Q: What does DFT-LDA give for WMo3S8 (space group Cmcm) (remark: doubtful: it includes the strain energy of another functional's geometry)?
A: The ΔEf is -1.08 eV atom⁻¹.

Task: estimate the GGA-PBE result for trigonal MnWSb2 (space group P-3m1) (at 1.5 gigapascals).
Answer: volume per atom 20.6 Å³ per atom

Q: What does rev-vdW-DF2 give for orthorhombic Cr2OSCl2 (space group Pmm2) (same cell size and shape as Cr2OSBr2)?
A: The maximum spin magnetic moment on a single atom is 2.978 μ_B.

Task: estimate the GGA-PBE result for monoclinic Li2Ag3F6 (space group C2/m).
Answer: mean first-shell distance at the Ag site 2.238 angstrom

Task: estimate the rev-vdW-DF2 result for monoclinic Al2B3N4P (space group Cm) (at 4.5 gigapascals).
Answer: lattice parameter a 21.72 angstrom, cell length b 2.870 angstrom, c-axis lattice parameter 3.359 angstrom, ρ 2.751 g cm⁻³, mean nearest-neighbour distance 1.539 angstrom and shortest B–neighbor distance in the first coordination shell 1.391 angstrom

Q: What does DFT-LDA give for orthorhombic GePN3 (space group Amm2)?
A: The calculated smallest valence-to-conduction band gap at the same k-point is 0.828 eV.

Task: estimate the GGA-PBEsol result for tetragonal Cs2RbCl3 (space group I4/mmm).
Answer: effective mass of electrons 0.41 mₑ

As measured, unstrained InN (P63mc) has a band gap of 0.7 eV (approximate).
Q: What does PBE+D3 give for hexagonal InN (biaxially strained by +1% in the (0001) plane)?
A: The calculated energy band gap is 0.00 eV.

In experiments on unstrained ZrN (fcc, Fm-3m), the density is 7.09 g/cm³.
Task: estimate the GGA-PBEsol result for rock-salt ZrN (space group Fm-3m) (ε_[110] = +2%, uniaxial).
Answer: ρ 7.386 g cm⁻³, mean nearest-neighbour distance 2.267 angstrom, shortest N–neighbor distance in the first coordination shell 2.267 angstrom, maximum first-shell bond length around nitrogen 2.285 angstrom and ⟨ε⊥⟩ -0.570 %

Q: What does GGA-PBE give for monoclinic HfSi2O6 (space group C2) (biaxially strained by +0.8% in the (001) plane)?
A: The volume per atom is 16.4 Å³ per atom.

Task: estimate the GGA-PBE result for BaReO3 (space group Pm-3m) (+1% biaxial strain in the (111) plane).
Answer: lattice parameter a 4.062 angstrom, ρ 9.206 g cm⁻³, mean nearest-neighbour distance 2.196 angstrom, shortest Re–neighbor distance in the first coordination shell 2.031 angstrom, maximum first-shell bond length around rhenium 2.031 angstrom and strain along the (111) plane normal -0.892 %

Q: What does r2SCAN meta-GGA give for orthorhombic Ti3MoSi3Ge (space group Pmm2) (biaxially strained by +2.4% in the (100) plane)?
A: The density of states N(E) averaged over approximately EF ± 0.2 eV is 0.541 states/eV per atom and the mean biaxial stress (tension positive) is 4.420 GPa.

Q: What does GGA-PBE give for trigonal Ta2NbCo8Al (space group P3m1)?
A: The net spin moment is 0.25 μB/atom.

Task: estimate the PBE+D3(BJ) result for tetragonal KNbO3 (biaxially strained by -2.4% in the (001) plane) (remark: doubtful: it relaxed to a cell whose proportions differ from the given one's by over 8%).
Answer: calculated smallest valence-to-conduction band gap at the same k-point 2.623 eV

Q: What does MACE-MPA-0 (machine-learned potential) give for Ba2SnTiO6 (space group Pmm2)?
A: The volume per atom is 14.0 Å³ per atom.

Task: estimate the PET-MAD-S 1.6 (machine-learned potential) result for hexagonal PbGe3 (space group P63mc).
Answer: C44 22.33 GPa, Poisson's ratio (Hill) 0.291, longitudinal acoustic velocity (polycrystalline average) 3.653 km/s, polycrystalline shear wave velocity 1.984 km/s and θD^el 218.0 K

Task: estimate the DFT-LDA result for tetragonal Al2AsP (space group P-4m2) (uniaxial [001] strain of +3%, laterally clamped) (remark: without LO-TO splitting).
Answer: top zone-centre optical mode 402 cm^-1

Task: estimate the vdW-DF-C09 result for rhombohedral Zn3In2 (space group R-3m).
Answer: volume per atom 19.9 Å³ per atom

Q: What does DFT-LDA give for trigonal MgZn2Se3 (space group P3m1)?
A: The volume per atom is 22.9 Å³ per atom.

Q: What does GGA-PBEsol give for hexagonal TaNbC2 (space group P-6) (biaxially strained by +0.8% in the (0001) plane) (remark: doubtful: the cells may differ in a second way, such as a distortion that only some of them made, so their differences needn't come from the stated change)?
A: The volume per atom is 12.0 Å³ per atom.

Q: What does SevenNet-0 (machine-learned potential) give for cubic V4N (space group Pm-3m)?
A: The compression modulus is 323 GPa.

Task: estimate the rev-vdW-DF2 result for orthorhombic Li2NbSe2 (space group Fmm2).
Answer: volume per atom 20.9 Å³ per atom

Task: estimate the r²SCAN+D3(BJ)-ATM result for orthorhombic Hf3Ge3N8 (space group Imm2).
Answer: total (electronic + ionic) dielectric constant 27.3

Q: What does revPBE give for layered LiNiO2 (space group R-3m) (biaxially strained by +1.5% in the (0001) plane)?
A: The average Fermi velocity is 1.529 10⁵ m/s, the electron spin polarization in an energy window around EF is 100 % and the maximum spin magnetic moment on a single atom is 0.801 μ_B.